Q: What does transition-state theory with Eckart tunneling on CCSD(T)//ωB97X-D3(BJ) give for the gas-phase reaction H2O + Si(OH)3(Si(OH)3) → SiH(OH)3 + Si(OH)4 (second reactant: a molecular model of an oxygen vacancy, which is an Si-Si bond; surface modeled: silica) (remark: not checked against measurements)?
A: The log10 of the high-pressure-limit rate constant (cm³ molecule⁻¹ s⁻¹) at 100 °C is -33.1, the log10 of the high-pressure-limit rate constant (cm³ molecule⁻¹ s⁻¹) at 200 °C is -29.1, the log10 of the high-pressure-limit rate constant (cm³ molecule⁻¹ s⁻¹) at 300 °C is -26.5 and the log10 of the high-pressure-limit rate constant (cm³ molecule⁻¹ s⁻¹) at 400 °C is -24.6.

Q: What does B2GP-PLYP-D3(BJ)//ωB97X-D3(BJ) give for the gas-phase dissociation Ti(NH2)2 → Ti(NH2) + NH2 (remark: not checked against measurements)?
A: The bond strength (BDE, 0 K) is 4.06 eV.

Q: What does PBEsol give for a molybdenum substitutional in c-Si (neutral defect with 2 unpaired electrons) (remark: from a small supercell, whose images affect the defect strongly)?
A: The isotropic on-site force constant of Mo is 13.5 eV/Å².

Q: What does ωB97M-V//ωB97X-D3(BJ) give for the polar dissociation of an isolated SbH2Cl molecule to SbHCl⁺ and H⁻ by electron impact (remark: not checked against measurements)?
A: The 0 K thermochemical limit for the reaction is 10.38 eV.

Q: What does optB88-vdW//r2SCAN+rVV10 give for the reaction CoCp(CO)2 → C7H4CoO2* + H* (by C-H scission; CoCp(CO)2 = dicarbonyl(cyclopentadienyl)cobalt) at a full inhibitor layer of acetylacetone (enol) (bound by Hacac → C5H7O2* + ½ H2; 2.5 per nm²) on pristine Ru(0001) (1.57 nm² periodic slab model) (remark: not checked against measurements; the inhibitors move aside, over an unknown barrier)?
A: The ΔE‡ relative to the separated reactants is 0.35 eV, the ΔE‡ (from the adsorbed state) is 1.18 eV, the increase in TS energy caused by the inhibitor, relative to the uninhibited surface, each at its best site is 2.77 eV and the ΔEr for forming the adsorbed products from the non-interacting reactants is 0.02 eV.

Task: estimate the r2SCAN result for TiAl (space group P4/mmm) (L10 structure, in tension along [001], other stresses relaxed) (remark: past the first instability in r2SCAN).
Answer: lateral strain ε_lat normal to the plane containing the load axis and [100] at 35% longitudinal tensile strain -5.4 %, lateral strain ε_lat normal to the plane containing the load axis and [100] at 37.5% longitudinal tensile strain -5.5 %, lateral strain ε_lat normal to the plane containing the load axis and [100] at 40% longitudinal tensile strain -5.6 %, lateral strain ε_lat normal to the plane containing the load axis and [100] at 42.5% longitudinal tensile strain -5.7 % and lateral strain ε_lat normal to the plane containing the load axis and [100] at 45% longitudinal tensile strain -5.8 %

Task: estimate the RPBE result for interstitial H at the coincidence interface of tetragonal MoSi2(110) with bcc Ta(110) (1.06 nm² of interface per solute atom, supercell with 3:7 surface cells, rotation angle 24.7°, in-plane strains in Ta of 1.4% and -3.1%) (remark: the same calculation in r2SCAN missed its lab check; an idealized interface, with no sites tried inside the Ta; the conductor would break within itself first).
Answer: change in Griffith work of interfacial separation per solute atom (Rice-Wang, negative if embrittling), solute on the MoSi2 fracture surface 0.03 eV

Q: What does HSE06 give for a fluorine substitutional on carbon next to an arsenic substitutional on silicon in 4H-SiC (space group P63mc, #186) (lowest formation energy configuration for each q) (remark: not checked against measurements)?
A: The (+1/0) thermodynamic transition level above the valence band edge is 2.49 eV, the pressure derivative of the (+1/0) level position above the valence-band maximum is 0 meV/GPa and the pressure coefficient of the (+1/0) transition level relative to the conduction band, as depth below the CBM is 2 meV/GPa.

Task: estimate the r2SCAN with HSE06 band edges result for Sb on Se's site in Zn4SeS3 (space group P-43m) (an ordered alloy, in the growth that favours it most, with chemical potentials relative to the elements of -0.15 eV for Sb and -1.7 eV for Se) (remark: not checked against measurements).
Answer: E_form at the VBM (q = +2) 0.93 eV, E_form at the VBM (q = +1) 0.89 eV, E_form at the VBM (q = -1) 2.97 eV and formation energy for EF in the middle of the band gap 1.46 eV

Q: What does RPBE give for an isolated Ru adatom on Co(0001) under 3% biaxial tensile strain (remark: the same calculation in r2SCAN+rVV10 missed its lab check on metal adatoms)?
A: The atomic adsorption energy with respect to the isolated atom (negative means binding) is -4.238 eV.

Task: estimate the ωB97M-V/SMD//B3LYP-D4 result for the intermediate in the aqueous oxidation of the Si-Si bond of SiH(SiH3)2-SiH3 (a cluster model of silicon) by H2O2 (3 further explicit waters, etchant at 1 mol/L, multistep oxidation; at this point: with the bond whole).
Answer: Wiberg bond index of the Si–Si bond to the leaving group 0.93, IAO partial charge of the central Si -0.03 e and net atomic charge of the leaving Si from IAO population analysis 0.52 e

Q: What does rev-vdW-DF2 give for the reaction Al(CH3CH(CH2)CH3)(N(CH3)2)* → Al(N(CH3)2)* + CH3CH(CH2)CH3* on Al-terminated Al3Ta(110) (remark: this method missed its lab check)?
A: The reaction barrier measured from the adsorbed reactant is 1.01 eV.

Q: What does DD-PBE0 give for interstitial H in amorphous In-Ga oxide (In:Ga = 1:1) (180-atom sample no. 4, Fermi level at the conduction band minimum, against ½H2) (remark: a learned potential made the glass; not checked against measurements)?
A: The min. E_f over sites (charge state +1) is -0.78 eV and the formation energy at the most stable site in charge state -1 (hydride only at charge -1) is 0.18 eV.

Q: What does rev-vdW-DF2 give for dissociation of H from adsorbed AlH3(N(CH3)3), leaving AlH2(N(CH3)3)* with H* also adsorbed, at Mo(110) (remark: this method puts whole depositions too far uphill)?
A: The energy change of the surface reaction, each species adsorbed on its own is -0.13 eV.

Q: What does r2SCAN give for a vacancy of O in β-Ga2O3 (space group C2/m) (charge 0, on the O site with 3 Ga at 1.84 to 1.94 Å) (remark: the vacancy's electrons may be shared out unevenly)?
A: The Bader charge on a single Ga atom at 3.4 Å from the defect centre is 1.91 e.

Q: What does r2SCAN+rVV10 give for the reaction Si-O + H2 → Si-H + H-O of one molecule with one Si-O bond in phosphosilicate glass with one P to eight Si (modelled as Si32P4O74) (at one 1.62 Å bond picked as typical, with the attacked Si bonded to 4 O, and the leaving O to 2 Si at an angle of 148° to the bond, with the molecule beside it, before it reacts) (remark: the glass is a bond-switching model)?
A: The Bader effective charge of the Si being attacked is 3.28 e, the net Bader charge on the departing O is -1.65 e, the Bader effective charge of the attacking H atom from the molecule is -0.02 e and the transferred-H Bader charge is 0.02 e.

Task: estimate the r2SCAN+rVV10 result for the reaction HfCl4 → HfCl3* + Cl* at a full inhibitor layer of trimethylamine (bound by NMe3 → C3H8N* + ½ H2; 3.4 per nm²) on pristine W(110) (1.48 nm² periodic slab model) (remark: the inhibitors move aside, over an unknown barrier).
Answer: Bader charge of the reacting W atom at the transition state 0.01 e, Bader charge of the reacting Hf atom at the transition state 2.05 e and Bader charge of the reacting Cl atom at the transition state -0.70 e

Task: estimate the ωB97M-V//PBE0-D3(BJ) result for the gas-phase reaction NbCl5(thf) → NbCl5 + THF (thf: tetrahydrofuran) (remark: not checked against measurements).
Answer: bond-breaking enthalpy at 298 K 95.9 kJ mol⁻¹, Gibbs free energy change of the reaction at 298 K and 1 bar 44 kJ mol⁻¹, Gibbs free energy change of the reaction at 500 K and 1 bar 8 kJ mol⁻¹ and Gibbs free energy change of the reaction at 700 K and 1 bar -26 kJ mol⁻¹

Task: estimate the HSE06-D3(BJ)//r2SCAN+rVV10 result for the etch step (*Cl)2(*N)AlCl → the surface without it + AlCl3(g) (AlCl3 leaving; once the site has reacted with 3 Cl2) on bare AlN(10-10) (0.93 nm² cell) (remark: not checked against measurements).
Answer: energy of reaction with the products at infinite separation 2.76 eV

Q: What does PBEsol give for Yb-doped monoclinic ZrO2 (P21/c) with Yb on 6.25% of cation sites and charge-compensating vacancies on 1.56% of O sites (0 GPa, Zr30Yb2O63 quasirandom supercell, single configuration) (remark: not checked against measurements)?
A: The energy difference from the polar Pca2_1 phase, E − E(Pca2_1) is -45.8 meV per formula unit.

Q: What does r2SCAN give for wurtzite ZnO with Cd on 16.7% of the cation sites (stress-free, one quasi-random Zn40Cd8O48 cell, uniform polarization reversal through the layered hexagonal structure) (remark: not checked against measurements)?
A: The switching barrier Eb is 113.1 meV per formula unit, the reaction energy of polarization switching, E_final − E_initial, without dopant rearrangement is 0.4 meV per formula unit and the switched charge density along c divided by two (Ps) is 80.8 μC/cm².

Task: estimate the HSE06 ΔSCF on r2SCAN+rVV10 geometries result for a surface O atom (bonded to Al, and to Ti of the adsorbate; 0.4 Å above the adsorbate-free surface's top heavy atom) beside intact adsorbed TiCl4 on amorphous Al2O3 surface at a coverage of 7.2 F atoms per nm² (0.90 nm⁻² coverage) (remark: its lab check passed, but had no case like this; one small patch, and a learned potential made the glass; the surface is metastable, as it has a lower form; partly dissociated, with a bond stretched by over 18%; a bond of the surface opens).
Answer: O 1s core-electron binding energy (CEBE) from the adsorbate-free substrate's vacuum level on a scale anchored to one measured line 537.28 eV and binding energy offset of the oxygen 1s photoemission peak from the substrate's own peak -0.44 eV

Q: What does HSE06 on r2SCAN geometries give for an O atom (bonded to 1 In and 2 Ga; 2.70 Å from the defect) at an O vacancy (charge 0; the missing O was bonded to 2 In and 1 Ga; nearest metals Ga at 1.8 Å, In at 1.8 Å, In at 2.7 Å, Ga at 2.9 Å and Zn at 3.3 Å) in low-density amorphous InGaZnO4 (5.53 g/cm³) (remark: such values missed their lab check; a learned potential made the glass)?
A: The ¹⁷O NMR quadrupolar coupling parameter C_Q is 5.52 MHz.

Task: estimate the HSE06 result for an O vacancy with added 2 F near the interface of SiO2 on the polar faces of 4H-SiC (in a-SiO2 0.9 Å from interface 1, the Si-face 4H-SiC(0001)/a-SiO2 interface) (remark: one site in one model; not checked against measurements).
Answer: passivation energy (negative if exothermic) relative to molecular F2, for EF at the 4H-SiC mid-gap -7.60 eV and passivation reaction energy (negative if exothermic) from 2 HF, releasing H2 (Fermi level at mid-gap of 4H-SiC) -1.79 eV